Simulation summary

Ga5AlN6 (P31m), (10-10) surface, 4.8 Å film | DFT-PBE | surface energy γ: 1.74 J m⁻²
Ta<sub>2</sub>O<sub>5</sub> (Cmmm, #65), Ti atom occupying a Ta lattice site (Ti<sub>Ta</sub>), 1-in-8 replacement | SevenNet-l3i5 (machine-learned potential) | substitution energy E<sub>sub</sub>: 1.46 eV
NaLi<sub>2</sub>H<sub>3</sub> (P-3m1, #164), Ca atom occupying a Na lattice site (Ca<sub>Na</sub>), 1-in-9 replacement | PW91 (remark: doubtful: a missing or small moment may come from starting with too little spin, or none) | total spin magnetic moment of the cell: 0.000 μB | largest local spin magnetic moment μ<sub>spin</sub>: 0.000 μB
ordered Sn<sub>0.5</sub>Ge<sub>0.5</sub>Se<sub>0.5</sub>S<sub>0.25</sub>Te<sub>0.25</sub> (Pm, #6) | rSCAN | harmonic mean of the directional hole effective masses: 0.275 mₑ
BiSbO<sub>4</sub> (Cmmm, #65), (010) slab, 11.2 Å thick layer | PBE+D4 | electron affinity (EA): 5.35 eV
Cd3SSeTe (P3m1), Cl substituting for S (site 2 of 2), 1 in 6 | DFT-PBE (remark: doubtful) | total spin magnetic moment of the cell: 0.245 μB | largest local spin magnetic moment μ<sub>spin</sub>: 0.011 μB
Sc<sub>2</sub>Nb<sub>2</sub>BC (Cm, #8), P atom occupying a C lattice site (P<sub>C</sub>) (next to 4 Nb and 2 Sc), 1-in-4 replacement | DFT-PBEsol | mean density of states in a window of roughly ±0.4 eV centred on E<sub>F</sub>: 0.623 states/eV per atom
Sc2FeCoO6 (R3) | PET-OMat-S (machine-learned potential) | single-crystal elastic constant C44: 95.50 GPa | highest Γ-point phonon frequency of the simulation cell: 633.3 cm^-1
PtSn<sub>4</sub> (Ccce, #68), (001) slab, 6.5 Å thick layer | DFT-PBE | surface energy γ: 0.57 J m⁻²
ordered Hf<sub>0.5</sub>Ti<sub>0.5</sub> (C2/m, #12) | DFT-PBEsol | mean atomic volume: 19.2 Å³/atom
C49 ZrSi<sub>2</sub>, (001) slab, 5.5 Å thick layer | PET-OMat-S (machine-learned potential) | surface energy γ: 1.61 J m⁻²
TaMoTe<sub>2</sub>Se<sub>2</sub>, 2D slab | WC | formation energy: -0.44 eV atom⁻¹
zinc-blende Si<sub>0.5</sub>Ge<sub>0.5</sub> (F-43m, #216), neutral vacant Ge site (Va<sub>Ge</sub>), supercell of 54 atoms | revPBE (remark: doubtful) | total spin magnetic moment of the cell: 0.250 μB | largest local spin magnetic moment μ<sub>spin</sub>: 0.018 μB
Ag2AlGaTe4 (I-4) | WC | polycrystalline shear wave velocity: 1.653 km s⁻¹ | elastic Debye temperature θ<sub>D</sub>: 178.2 K
MoGeSi (C2/m) | DFT-PBEsol (remark: without LO-TO splitting) | maximum zone-center phonon frequency (no LO-TO splitting): 396 cm^-1
rock-salt CdO | PBE+D3(BJ) (remark: doubtful) | polycrystalline longitudinal sound velocity: 5.180 km s⁻¹ | polycrystalline shear wave velocity: 2.639 km s⁻¹ | elastic Debye temperature θ<sub>D</sub>: 371.4 K [measured: Debye temperature 255 K (NaCl structure, diffraction, divalent-ion scattering factors, X-ray Debye-Waller factors)]
Nb<sub>3</sub>VO<sub>8</sub> (Immm, #71) | LAK | total magnetic moment per atom: 0.33 μB per atom
Cd<sub>2</sub>P<sub>3</sub>Cl (C2/c, #15) | DFT-PBEsol (remark: doubtful: differences from other cells or methods may come from unequal k-meshes, smearings or other settings) | mean electronic dielectric constant ε<sub>∞</sub>: 8.886 | isotropically averaged refractive index n(λ → ∞): 2.981
ZrSn<sub>2</sub>S<sub>6</sub> (C2/m, #12), 2D slab, 2 layers thick | rev-vdW-DF2 | harmonic mean of the directional hole effective masses: 0.391 mₑ
SrZrO<sub>3</sub> (Pnma, #62), (001) slab, 5.8 Å thick layer | DFT-PBEsol | mean nearest-neighbour distance: 2.079 Å | z<sub>max</sub> − z<sub>min</sub> of the slab's atomic positions: 4.708 Å | shortest nearest-neighbor distance: 1.932 Å
SnMoS4 (P-6m2), neutral Sn interstitial, 24-atom cell | DFT-HSE06 (remark: doubtful) | total spin magnetic moment of the cell: 0.500 μB | largest local spin magnetic moment μ<sub>spin</sub>: 0.109 μB
PdPb<sub>2</sub> (I4/mcm, #140), (101) slab, 4.5 Å thick layer | MACE-MPA-0 (machine-learned potential) | surface energy γ: 0.49 J m⁻²
NbPS (Immm, #71), neutral S-on-P antisite (S<sub>P</sub>), 30-site supercell, all Δμ = 0 relative to the elemental phases | DFT-r2SCAN | formation enthalpy: 0.34 eV
rutile MgF<sub>2</sub> (P4<sub>2</sub>/mnm, #136), (100) slab, 7.0 Å thick layer | DFT-PBE | surface energy γ: 0.67 J m⁻²
YB<sub>6</sub> (Pm-3m, #221), neutral vacant Y site (Va<sub>Y</sub>), supercell of 28 atoms, under yttrium-rich conditions | PET-OMAD-S (machine-learned potential) | formation enthalpy: 3.33 eV
Si2CGe (Pmn21), (100) surface, 6.8 Å film | DFT-r2SCAN | theoretical direct band gap: 0.924 eV
PbCdSSe (P63mc) | PET-OMat-S (machine-learned potential) | formation energy: -0.50 eV atom⁻¹
ordered PtSSe<sub>0.5</sub>Te<sub>0.5</sub> (P3m1, #156), Ga atom occupying a Pt lattice site (Ga<sub>Pt</sub>) (next to 3 S and 3 Te), doped with 12.5% gallium | DFT (LDA) (remark: doubtful: the average over energy may be far from the value at the Fermi level itself, and can even change the other way) | mean density of states in a window of roughly ±0.4 eV centred on E<sub>F</sub>: 0.282 states/eV per atom
ordered Si<sub>0.5</sub>Sn<sub>0.5</sub> (Pmm2, #25), (100) slab, slab thickness 10.5 Å, H-passivated | DFT-PBEsol | electron affinity (EA): 3.57 eV
MoRu (P-6m2) | DFT-PBE | mean atomic volume: 14.8 Å³/atom
Cs<sub>2</sub>SnBrCl<sub>5</sub> (I4mm, #107) | DFT-PBEsol | mean atomic volume: 31.6 Å³/atom
Mg6ZnCdS8 (P-1) | optB88-vdW (remark: doubtful: it includes the strain energy of another functional's geometry) | formation energy: -1.41 eV atom⁻¹